Calculated properties

formula	symmetry	system	method	remark	result
TaMoN	P4/nmm	(110) surface, 8.7 Å film	DFT (PBEsol)	-	work function 3.87 eV
As2Te3	P-1	P substituting for Te (6-fold site), 1 in 21	rVV10	-	lattice parameter a 4.183 angstrom; lattice constant b 4.113 angstrom; c lattice constant 10.09 angstrom; avg. dopant–NN distance (6 neighbors) 2.892 angstrom; ΔV/V (per-atom volumes) -0.943 %
RhPdCuIn	F-43m	neutral Pd vacancy, 32-atom cell, from the pure elements	DFT (PBEsol)	-	defect formation energy 1.35 eV
orthorhombic Na2AuCoO4	Amm2	-	DFT (PBEsol)	not the ground state	atomic volume 14.0 A^3/atom
cubic VMnRuZn	F-43m	(110) surface plane, thickness t = 8.3 Å	DFT (PBEsol)	doubtful	electronic DOS in a window of about ±0.2 eV centered on the Fermi energy 0.827 states/eV per atom; DOS spin polarization near E_F -25.37 %; largest atomic spin magnetic moment 3.425 μB
tetragonal MnBiO4	I41/amd	(110) surface plane, thickness t = 5.1 Å	HISS	-	largest atomic spin magnetic moment 1.649 μB
Y2AsSb	-	(11-20)-oriented film, around 8 Å in thickness, indices relative to the ordered structure's axes	DFT (PBEsol)	-	work function 3.83 eV
rhombohedral La2BiS	R-3m	(10-10) surface plane, thickness t = 7.6 Å	hybrid DFT (HSE06)	-	work function 2.87 eV
HfIrRh2	P4/mmm	-	DFT (r2SCAN)	-	lattice parameter a 3.924 angstrom; c lattice constant 3.926 angstrom
Zr2PdAl	P4/mmm	(110) surface, 10.6 Å film	r2SCAN+D3(BJ)	-	work function 3.88 eV
cubic Ba2TiTaO6	Fm-3m	neutral Ta-on-Ti antisite defect (Ta_Ti), supercell size: 40 atoms, reference: pure elements	DFT (PBEsol)	doubtful	defect formation energy 1.47 eV
TiTaSn	-	(001) film, about 7 Å thick	HISS	-	electronic DOS in a window of about ±0.2 eV centered on the Fermi energy 0.513 states/eV per atom